First-principles data

Crystal  Space group  System  Theory  Result
Ba1 Co1 Ge1 O4  Cc  -  r2SCAN+U  density 4.97 g/cm³; energy above competing phases 25 meV/atom
Si2O3Cl2  P321  -  optB86b-vdW  formation energy -2.32 eV per atom
Co-Ni compound Co$_{5}$Ni  P-3m1  double counting: fixed, kelvin: 600  PBEsol+DMFT at 600 K with a fixed double counting, paramagnetic  paramagnet's gap by DMFT 0.0 eV; mass enhancement by DMFT 3.5; electronic heat capacity coefficient γ by DMFT, per formula unit 272.4 mJ/(mol K²); paramagnet's largest lasting local moment along one axis by DMFT 1.2 μB; largest instantaneous local moment along one axis by DMFT 1.74 μB
CsRbTc2Cl6  Fm-3m  -  r2SCAN+rVV10  volume 27.9 Å³ per atom
iron cobalt boride FeCo$_{2}$B  Cmcm  -  DFT (PBE)  volume 9.5 Å³ per atom
Ir3TeBr7  Cm  -  G₀W₀@r2SCAN (with r2SCAN's spin-orbit coupling added)  theoretical least direct gap by G0W0 with spin-orbit coupling 2.06 eV; theoretical excess of the least direct gap over the band gap by G0W0 with spin-orbit coupling 0.01 eV
As1 Lu1 O3  R-3  -  r2SCAN+rVV10  density 6.42 g/cm³; energy above competing phases 157 meV/atom; cohesive energy 5.77 eV/atom
LiCuAl2S4  Pc  -  DFT (PBE)  theoretical band gap 2.44 eV
thallium barium selenide Tl$_{2}$Ba$_{2}$Se$_{3}$  R-3m  -  hybrid DFT (HSE06)  theoretical band gap 2.32 eV
RbCdBrCl2  P4/mbm  -  HSE06, on PBEsol's cells  HSE06 gap's slope with pressure 118.6 meV per GPa
Be1 F1 H1  P-4  -  hybrid DFT (HSE06)  theoretical band gap 8.08 eV
calcium magnesium copper arsenide CaMgCu$_{2}$As$_{2}$  P-3m1  -  hybrid DFT (HSE06)  theoretical band gap 0.31 eV
lanthanum rhenium silicide LaRe$_{2}$Si$_{2}$  I4/mmm  -  DFT (r2SCAN)  bulk modulus 138 GPa
chromium iron boride CrFeB$_{2}$  I4$_{1}$md  -  DFT (r2SCAN)  largest atomic moment 1.89 μB; magnetisation 0.00 T; size of the spin polarisation at Fermi level 0.0 %; lead of parallel spins over the best other order -8 meV per magnetic atom
barium chromium osmium oxide Ba$_{2}$CrOsO$_{6}$  P-6m2  -  r2SCAN linear response, Monte Carlo  Néel temperature by linear response 564 K
CsIr(PO4)2  C2/m  -  hybrid DFT (HSE06)  theoretical least direct gap 1.52 eV; density 4.56 g/cm³
Mn3BiN  P-4m2  -  DFT (r2SCAN)  volume 15.7 Å³ per atom
BaAu2SnTe4  I222  -  r2SCAN+rVV10  net magnetic moment 0.00 μB per atom
lanthanum copper silicide LaCu$_{4}$Si$_{4}$  Cmcm  without spin polarization  DFT (r2SCAN)  formation energy -0.20 eV per atom
cesium thallium chloride CsTl$_{3}$Cl$_{4}$  Im-3m  -  DD-RSH-CAM with spin-orbit coupling  theoretical excess of the least direct gap over the band gap by DD-RSH-CAM 0.00 eV
Th-Co-Sn compound ThCoSn  P-62m  -  DFT (r2SCAN)  volume 21.0 Å³ per atom
lithium lead titanium oxide Li$_{2}$PbTiO$_{4}$  I-42m  -  DFT (r2SCAN)  density 5.59 g/cm³; energy above competing phases 96 meV/atom; cohesive energy 5.12 eV/atom
beryllium indium telluride BeIn$_{2}$Te$_{4}$  I-4  -  hybrid DFT (HSE06)  theoretical band gap 1.76 eV
rubidium mercury fluoride RbHgF$_{3}$  P4/mmm  -  DFT (r2SCAN)  net magnetic moment 0.00 μB per atom